When a chlorine interstitial defect (Clᵢ) in cubic elemental silver (Fm3̄m) (p(Cl₂) = 1 bar, compound formation neglected) is calculated with PBEsol on rescaled r2SCAN geometries (remark: not checked against measurements), the log₁₀ solubility of Cl (Cl/host atomic ratio) at 100 °C is -36.9, the log₁₀ solubility of Cl (Cl/host atomic ratio) at 400 °C is -22.4 and the log₁₀ solubility of Cl (Cl/host atomic ratio) at 800 °C is -15.7. We ran r2SCAN+rVV10 on rescaled r2SCAN geometries on a chlorine interstitial defect (Clᵢ) in orthorhombic zirconium disilicide (Cmcm) (Cl kicks out one Si and occupies its site, HCl and H₂ partial pressures of 1 bar each, neglecting compound formation) (remark: not checked against measurements) and found that its log₁₀ solubility of Cl (Cl/host atomic ratio) at 100 °C is -68.0, its log₁₀ solubility of Cl (Cl/host atomic ratio) at 400 °C is -39.8 and its log₁₀ solubility of Cl (Cl/host atomic ratio) at 800 °C is -26.6. When a chlorine interstitial defect (Clᵢ) in cubic cobalt monosilicide (P2₁3) (HCl/H₂ atmosphere at 1 bar per gas, in the absence of compound formation) is calculated with PBEsol on rescaled r2SCAN geometries (remark: not checked against measurements; the small cell strains the interstitial, raising its energy), the log₁₀ solubility of Cl (Cl/host atomic ratio) at 100 °C is -129.6, the log₁₀ solubility of Cl (Cl/host atomic ratio) at 400 °C is -74.3 and the log₁₀ solubility of Cl (Cl/host atomic ratio) at 800 °C is -48.5. When a chlorine interstitial defect (Clᵢ) in hexagonal tungsten monocarbide (P6̄m2) (Cl kicks out one C and occupies its site, HCl and H₂ partial pressures of 1 bar each, neglecting compound formation) is calculated with r2SCAN+rVV10 on rescaled r2SCAN geometries (remark: not checked against measurements; the small cell strains the interstitial, raising its energy), the log₁₀ solubility of Cl (Cl/host atomic ratio) at 100 °C is -132.0, the log₁₀ solubility of Cl (Cl/host atomic ratio) at 400 °C is -75.4 and the log₁₀ solubility of Cl (Cl/host atomic ratio) at 800 °C is -49.1. We ran RPBE on rescaled r2SCAN geometries on a chlorine interstitial defect (Clᵢ) in hexagonal titanium diboride (P6/mmm) (HCl/H₂ atmosphere at 1 bar per gas, in the absence of compound formation) (remark: not checked against measurements) and found that its log₁₀ solubility of Cl (Cl/host atomic ratio) at 100 °C is -178.1, its log₁₀ solubility of Cl (Cl/host atomic ratio) at 400 °C is -101.3 and its log₁₀ solubility of Cl (Cl/host atomic ratio) at 800 °C is -65.6.